At the HSE06 ΔSCF on r2SCAN+rVV10 geometries level, a C atom (in C13H17Hf; bonded to 3 C and Hf; one of 2 alike) of the adsorbed product of the step O-H* + Hf(MeCp)2Me(OMe) → O-Hf(MeCp)2Me* + MeOH on surface-hydroxylated m-HfO$_2$($\bar{1}$11) (2.3 OH_t and 2.3 OH_br per nm²) (areal coverage of 0.76 per square nanometer) (remark: not checked against measurements; the product may have lower forms) shows a core-level C 1s binding-energy shift (relative to C bonded to 3 C and Hf in gaseous Hf(MeCp)2Me(OMe)) of -0.37 eV.
At the r2SCAN meta-GGA level, wurtzite GaN doped with 8.33% B on the cation sites ((0001) film, equibiaxial strain +2%, one SQS realization, cell contents Ga$_{44}$B$_4$N$_{48}$) (remark: not checked against measurements) shows a longitudinal acoustic velocity along c (open circuit) of 8.10 km s⁻¹.
At the scalar-relativistic r2SCAN level, an isolated pair of neutral Li and Te atoms (lowest electronic state found, positive if the Te end is positive) shows a dipole moment function μ(R) at R = 1.4 Å of -2.89 D, a dipole moment function μ(R) at R = 1.5 Å of -3.22 D, a dipole moment function μ(R) at R = 1.6 Å of -3.52 D, a dipole moment function μ(R) at R = 1.8 Å of -4.19 D and a dipole moment function μ(R) at R = 2 Å of -5.63 D.
At the HSE06-D3(BJ)//r2SCAN+rVV10 level, the reaction O-[C5H13O2Si]* + MoO2Cl2 → O-MoOCl2(O[C5H13O2Si])* at a full inhibitor layer of trimethoxy(propyl)silane (bound by Si(nPr)(OMe)3 + H* → SiC5H13O2* + CH4O; 2.8 per nm²) on a-SiO$_2$ with a surface OH coverage of 4.1 per nm² (1.45 nm² supercell) (remark: not checked against measurements; one patch of a glass that a learned potential made; the slab has a lower form) shows an apparent barrier (transition state vs. separated reactants) of 0.82 eV, a barrier height measured from the adsorbed state of 1.30 eV and an E(adsorbed products) − E(separated reactants) of -0.35 eV.
According to r2SCAN with semicore states, the 90 O atoms in amorphous InZnO_x (In/Zn = 1/1) (undefected host, quenched structure no. 1) (remark: such values missed their lab check; a learned potential made the glass) has an average magnitude of the ¹⁷O quadrupole coupling constant C_Q over all O atoms of 2.56 MHz, an average absolute nuclear quadrupole coupling constant (C_Q) of ¹⁷O for the 18 sites with 3-fold metal coordination of 4.28 MHz and an average absolute nuclear quadrupole coupling constant (C_Q) of ¹⁷O for the 71 sites with 4-fold metal coordination of 2.14 MHz.
Measurements on Ru (hcp, P63/mmc) find a work function of 4.52 eV (photoelectric). According to GGA-PBEsol, the (6$\bar{1}$$\bar{5}$0) face of hexagonal ruthenium in P6$_3$/mmc, No. 194 (vicinal, unreconstructed, terrace plane: (10$\bar{1}$0), terrace termination: short d$_{12}$, edge termination: 2nd lowest PBEsol energy, min. CN: 5 (Ru)) (remark: not checked against measurements) has a WF of 4.65 eV.
At the DFT-LDA level, Er-substituted polar orthorhombic Hf$_{0.5}$Zr$_{0.5}$O$_2$ with Er on 6.25% of cation sites and 1.56% of the O sites vacant to compensate it ((001) film, -2% biaxial strain, Hf$_{15}$Zr$_{15}$Er$_2$O$_{63}$ SQS cell, single domain, axis 1 = long axis, axis 3 ∥ P (fluorite reference)) (remark: not checked against measurements) shows a stress-form piezoelectric constant (e33) of -1.01 C/m2, a stress-form piezoelectric constant (e31) of -0.29 C/m2, a stress-form piezoelectric constant (e32) of -1.63 C/m2, a stress-form piezoelectric constant (e15) of 0.08 C/m2 and a stress-form piezoelectric constant (e24) of 0.87 C/m2.
According to r2SCAN-D4/SMD//B3LYP-D4 with no outer waters, the aqueous conversion of [Fe(C2H8NO)2(OH)2(H2O)2]³⁺ (octahedral, sextet, ligand bound by 2 alcohol OH, protonated at amine N ×2 and coordinated alcohol O ×2) to [Fe(C2H7NO)(C2H8NO)(OH)(H2O)3]³⁺ (octahedral, sextet, ligand bound by 1 alcohol O and 1 alcohol OH, protonated at amine N ×2 and coordinated alcohol O) (balanced by liquid water; ligand, in any protonation state: ethanolamine) (remark: not checked against measurements) has a change in standard Gibbs free energy at 25 °C of -9.1 kJ/mol.
At the scalar-relativistic r2SCAN level, the In–Ta pair (neutral atoms, isolated) (lowest-energy electronic solution found) shows a HOMO level at 0.9 Å separation of -3.51 eV, a HOMO level at 1 Å separation of -4.49 eV, a HOMO level at 1.1 Å separation of -4.64 eV, a HOMO level at 1.2 Å separation of -4.44 eV, a HOMO level at 1.3 Å separation of -4.30 eV and a HOMO level at 1.4 Å separation of -4.21 eV.
According to RPBE//r2SCAN+rVV10, the reaction MoCp2H2 → C10H11Mo* + H* (by C-H scission; MoCp2H2 = bis(cyclopentadienyl)dihydridomolybdenum) on clean (111) surface of copper (0.88 nm² supercell) (remark: not checked against measurements) has an E(adsorbed products) − E(separated reactants) of 0.78 eV.
At the ωB97X-D3(BJ) level, gaseous CoO(OH)2 (name: dihydroxooxocobalt) shows a vibrational zero-point energy of 0.810 eV, a lowest normal-mode frequency (harmonic) of 181 cm-1 and a largest harmonic wavenumber of 3914 cm-1.
At the r2SCAN+rVV10 level, AlMe3 adsorbed on Ge(100)-(2×1), with one OH and one H on each dimer, and every OH on the same side of the row (coverage 0.78 per nm², intact) (remark: not checked against measurements; at best metastable, as a reacted form is lower in r2SCAN+rVV10) shows an adsorption energy relative to ½ Al2Me6 of -0.97 eV.